Computed values

tetragonal TiWTe8 (100) (#89), 12.9 Å thick film | DFT-PBEsol | mean nearest-neighbour (NN) spacing 2.829 Å | film thickness (nucleus to nucleus) 10.69 Å | min. internuclear distance 2.809 Å
RuRh (R-3m), (11-20) surface, 8.1 Å film | DFT-PBE | mean nearest-neighbour (NN) spacing 2.571 Å | film thickness (nucleus to nucleus) 6.593 Å | min. internuclear distance 2.529 Å
orthorhombic disilicon dinitride oxide (010) (#36), 8.3 Å thick film | DFT-PBEsol | mean nearest-neighbour (NN) spacing 1.648 Å | film thickness (nucleus to nucleus) 6.962 Å | min. internuclear distance 1.608 Å
tetragonal TiHfCN (110) (#123), 6.8 Å thick film | DFT-PBE | mean nearest-neighbour (NN) spacing 2.164 Å | film thickness (nucleus to nucleus) 4.594 Å | min. internuclear distance 2.039 Å
CaWO4 (I41/a), (001) surface, 8.6 Å film | DFT-PBE | mean nearest-neighbour (NN) spacing 1.904 Å | film thickness (nucleus to nucleus) 7.667 Å | min. internuclear distance 1.782 Å
Cd2V2O7 (C2/m), (110) surface, 11.1 Å film | DFT-PBE | mean nearest-neighbour (NN) spacing 1.815 Å | film thickness (nucleus to nucleus) 10.05 Å | min. internuclear distance 1.700 Å
C16 Al2Cu (101), 7.6 Å thick film | DFT-PBE | mean nearest-neighbour (NN) spacing 2.517 Å | film thickness (nucleus to nucleus) 6.284 Å | min. internuclear distance 2.453 Å
Ge3H, atomically thin sheet, F substituted for the outermost H atoms | DFT-PBE | mean nearest-neighbour (NN) spacing 2.125 Å | distance between the outermost atomic planes 10.90 Å | nearest-neighbor distance between a substituted site and the rest of the film 1.771 Å
ZnGePAs (R3m), (11-20) surface, 5.9 Å film | DFT-PBEsol | mean nearest-neighbour (NN) spacing 2.320 Å | film thickness (nucleus to nucleus) 4.408 Å | min. internuclear distance 2.240 Å
monoclinic TiSnS2Se2 (#8), atomically thin sheet, number of layers: 2 | PBE+D3(BJ) | mean nearest-neighbour (NN) spacing 2.505 Å | distance between the outermost atomic planes 8.936 Å | average interlayer spacing 5.912 Å
tetragonal ordered Hf0.5Zr0.5C (110) (#123), 9.3 Å thick film | DFT-PBEsol | mean nearest-neighbour (NN) spacing 2.267 Å | film thickness (nucleus to nucleus) 6.974 Å | min. internuclear distance 2.201 Å
orthorhombic BaPd2SbBi (010) (#25), 12.2 Å thick film | DFT-PBE | mean nearest-neighbour (NN) spacing 2.857 Å | film thickness (nucleus to nucleus) 10.27 Å | min. internuclear distance 2.641 Å
orthorhombic ordered AlP0.2As0.8 (100) (#44), 4.0 Å thick film | DFT-PBE | mean nearest-neighbour (NN) spacing 2.377 Å | film thickness (nucleus to nucleus) 2.623 Å | min. internuclear distance 2.302 Å
hexagonal tungsten mononitride (10-10) (#194), 4.9 Å thick film | DFT-PBEsol | mean nearest-neighbour (NN) spacing 2.105 Å | film thickness (nucleus to nucleus) 3.692 Å | min. internuclear distance 2.105 Å
orthorhombic BGaAlP3 (010) (#44), 5.4 Å thick film | DFT-PBEsol | mean nearest-neighbour (NN) spacing 2.164 Å | film thickness (nucleus to nucleus) 4.273 Å | min. internuclear distance 1.934 Å
tetragonal RuIrZnSn (110) (#99), 8.8 Å thick film | DFT-PBEsol | mean nearest-neighbour (NN) spacing 2.619 Å | film thickness (nucleus to nucleus) 7.154 Å | min. internuclear distance 2.571 Å
monoclinic zirconium(IV) oxide (010) (#14), 10.4 Å thick film | DFT (LDA) | mean nearest-neighbour (NN) spacing 2.023 Å | film thickness (nucleus to nucleus) 9.388 Å | min. internuclear distance 1.910 Å
LiSbO2 (P4mm), sheet, 1 layer | rev-vdW-DF2 | mean nearest-neighbour (NN) spacing 1.990 Å | distance between the outermost atomic planes 1.492 Å | lattice constant a 3.747 Å
BP (P63/mmc), sheet, 2 layers | rev-vdW-DF2 | mean nearest-neighbour (NN) spacing 1.853 Å | distance between the outermost atomic planes 3.582 Å | average interlayer spacing 3.580 Å
monoclinic CsVAs2Te7 (100) (#5), 5.3 Å thick film | DFT-PBE | mean nearest-neighbour (NN) spacing 2.732 Å | film thickness (nucleus to nucleus) 4.259 Å | min. internuclear distance 2.539 Å
tetragonal RuNiSi4 (101) (#123), 6.4 Å thick film | DFT-PBE | mean nearest-neighbour (NN) spacing 2.331 Å | film thickness (nucleus to nucleus) 4.521 Å | min. internuclear distance 2.274 Å
trigonal AlBN2 (11-20) (#156), 8.6 Å thick film | DFT-r2SCAN | mean nearest-neighbour (NN) spacing 1.590 Å | film thickness (nucleus to nucleus) 7.423 Å | min. internuclear distance 1.437 Å
hexagonal Ca3Ag3P2As (10-10) (#189), 18.1 Å thick film | DFT-PBEsol | mean nearest-neighbour (NN) spacing 2.702 Å | film thickness (nucleus to nucleus) 17.05 Å | min. internuclear distance 2.510 Å
rhombohedral B2NP (11-20) (#160), 10.2 Å thick film | DFT-PBE | mean nearest-neighbour (NN) spacing 1.644 Å | film thickness (nucleus to nucleus) 9.560 Å | min. internuclear distance 1.484 Å